{"formula": "Si0.5Ge0.5(100) with OH and H coadsorbed at the Si and Ge sites, respectively, of every dimer, on alternate sides of the row", "case": "O atom (in C5H13AlO; bonded to C and Al, and to Si of the surface) of reacted AlMe2(OiPr) (turned into C5H14AlO2 (with OH from the slab, on Si)), adsorption density 0.82 nm⁻²", "xc": "HSE06 ΔSCF on r2SCAN+rVV10 geometries", "remark": "its lab check passed, but had no case like this; one random arrangement of the alloy; other products may be lower", "O 1s BE (vs. E_vac of the adsorbate-free surface, one-point calibration to experiment) [eV]": 536.96}
{"formula": "bare w-ZnO(10-10)", "case": "O atom (bonded to H and C; donating an H bond to O) of intact adsorbed HCOOH, adsorption density 0.75 nm⁻²", "xc": "HSE06 ΔSCF on r2SCAN+rVV10 geometries", "remark": "at best metastable, as a reacted form is lower", "O 1s BE (vs. E_vac of the adsorbate-free surface, one-point calibration to experiment) [eV]": 537.95, "O 1s chemical shift referenced to the substrate's own O 1s line [eV]": 2.57}
{"formula": "hydroxylated m-HfO2(001) at a bridging OH coverage of 7.6 nm⁻²", "case": "surface O atom (bonded to 2 Hf, and to Ta of the adsorbate; 0.1 Å below the adsorbate-free surface's top heavy atom) beside the adsorbed product of the step O-H* + Ta(NMe2)5 → O-Ta(NMe2)4* + HNMe2, adsorption density 0.95 nm⁻²", "xc": "PBEsol ΔSCF on r2SCAN+rVV10 geometries", "remark": "its lab check passed, but had no case like this; the product may have lower forms", "O 1s BE (vs. E_vac of the adsorbate-free surface, one-point calibration to experiment) [eV]": 534.90, "O 1s chemical shift referenced to the substrate's own O 1s line [eV]": -0.50}
{"formula": "anatase TiO2(001) hydroxylated to 4.7 terminal OH groups/nm²", "case": "surface O atom (bonded to H and 2 Ti; 1.0 Å below the adsorbate-free surface's top heavy atom) beside the adsorbed product of the step O-TiBr3* + H2O → O-TiBr2(OH)* + HBr (earlier: TiBr4 binds at O-H and loses Br as HBr), adsorption density 0.78 nm⁻²", "xc": "HSE06 ΔSCF on r2SCAN+rVV10 geometries", "remark": "its lab check passed, but had no case like this; the real surface's full reconstruction is left out; the product may have lower forms", "O 1s BE (vs. E_vac of the adsorbate-free surface, one-point calibration to experiment) [eV]": 537.13, "O 1s chemical shift referenced to the substrate's own O 1s line [eV]": 1.38}
{"formula": "HfO2/SiO2 on Si0.5Ge0.5(001) strained to Si", "case": "mean line of the regular O atoms inside the amorphous SiO2 on the channel's lower face in a stack", "xc": "PBEsol ΔSCF on HSE06 geometries", "remark": "one small model of the interface; the alloy is an ordered stand-in; includes this model's interface dipole", "O 1s BE referenced to the Si0.5Ge0.5 VBM (calibrated to a single experimental peak) [eV]": 532.89}
{"formula": "hydroxylated m-ZrO2(-111) at a bridging OH coverage of 4.5 nm⁻²", "case": "surface O atom (bonded to H and Zr; accepting an H bond from N; 0.4 Å above the adsorbate-free surface's top heavy atom) beside intact adsorbed BuNH2, adsorption density 0.75 nm⁻²", "xc": "HSE06 ΔSCF on r2SCAN+rVV10 geometries", "remark": "its lab check passed, but had no case like this; a bond of the surface opens", "O 1s BE (vs. E_vac of the adsorbate-free surface, one-point calibration to experiment) [eV]": 535.51, "O 1s chemical shift referenced to the substrate's own O 1s line [eV]": 0.88}
{"formula": "(OH + H)/Si(100)-(2×1) (one pair per dimer, all OH on one side of the row)", "case": "surface O atom (bonded to H and Si, and to Ti of the adsorbate; donating an H bond to O; 0.1 Å above the adsorbate-free surface's top heavy atom) beside intact adsorbed TiI4, adsorption density 0.85 nm⁻²", "xc": "r2SCAN ΔSCF on r2SCAN+rVV10 geometries", "remark": "its lab check passed, but had no case like this; the surface is metastable, as it has a lower form", "O 1s BE (vs. E_vac of the adsorbate-free surface, one-point calibration to experiment) [eV]": 536.99}
{"formula": "a-Ta2O5 (4.7 OH/nm²)", "case": "surface O atom (bonded to 2 Ta; accepting an H bond from N; 1.9 Å below the adsorbate-free surface's top heavy atom) beside reacted Hf(NMe2)4 (turned into C8H26HfN4 (with H2 from the slab, on O)), adsorption density 0.79 nm⁻²", "xc": "r2SCAN ΔSCF on r2SCAN+rVV10 geometries", "remark": "its lab check passed, but had no case like this; one small patch, and a learned potential made the glass; the surface is metastable, as it has a lower form; other products may be lower", "O 1s BE (vs. E_vac of the adsorbate-free surface, one-point calibration to experiment) [eV]": 535.02, "O 1s chemical shift referenced to the substrate's own O 1s line [eV]": -0.21, "O 1s CLS in the initial-state approximation, relative to the substrate peak [eV]": -0.21, "ΔBE_final(O 1s) vs. substrate peak [eV]": 0.00}
{"formula": "amorphous SiO2 with 4.1 F atoms/nm²", "case": "O atom (bonded to O and Si of the surface) of adsorbed atomic O, adsorption density 0.69 nm⁻²", "xc": "HSE06 ΔSCF on r2SCAN+rVV10 geometries", "remark": "its lab check passed, but had no case like this; one small patch, and a learned potential made the glass; the surface is metastable, as it has a lower form; a bond of the surface opens; less sure, as electrons probably drifted into a level that the hole pulls down", "O 1s BE (vs. E_vac of the adsorbate-free surface, one-point calibration to experiment) [eV]": 539.85, "O 1s chemical shift referenced to the substrate's own O 1s line [eV]": 1.04}
{"formula": "hydroxylated α-Al2O3(0001), with 15.3 bridging OH per nm²", "case": "O atom (in a molecule with no bond to the surface; bonded to C and Si; accepting 2 H bonds from O) of intact adsorbed SiMe3(OEt), coverage 0.73 per nm²", "xc": "HSE06 ΔSCF on r2SCAN+rVV10 geometries", "remark": "its lab check passed, but had no case like this", "O 1s BE (vs. E_vac of the adsorbate-free surface, one-point calibration to experiment) [eV]": 536.77, "O 1s chemical shift referenced to the substrate's own O 1s line [eV]": 2.61}
{"formula": "(111) surface of TiN with a full NH overlayer where the next nitrogen layer would lie", "case": "O atom (in C4H10AlO; bonded to C and Al; accepting an H bond from N) of the adsorbed product of the step N-H* + AlMe2(OiPr) → N-AlMe(OiPr)* + CH4, adsorption density 1.08 nm⁻²", "xc": "PBEsol ΔSCF on r2SCAN+rVV10 geometries", "remark": "its lab check passed, but had no case like this; an idealized termination; the product may have lower forms; the hole is probably overscreened in this small cell", "O 1s binding energy (referenced to the Fermi level, calibrated to one measured line) [eV]": 531.59}
{"formula": "hydroxylated (0001) slab of hexagonal La2O3 (OH coverage: 10.0 nm⁻²)", "case": "surface O atom (bonded to H and 2 La, and to Al of the adsorbate; donating an H bond to O; 0.1 Å above the adsorbate-free surface's top heavy atom) beside the adsorbed product of the step O-AlMe2* + H2O → O-AlMe(OH)* + CH4 (earlier: AlMe3 monomer binds at O-H and loses Me as CH4), adsorption density 0.83 nm⁻²", "xc": "PBEsol ΔSCF on r2SCAN+rVV10 geometries", "remark": "its lab check passed, but had no case like this; one of several forms of this termination; the surface is metastable, as it has a lower form; the product may have lower forms; a little less sure, as it converged slowly", "O 1s BE (vs. E_vac of the adsorbate-free surface, one-point calibration to experiment) [eV]": 535.25}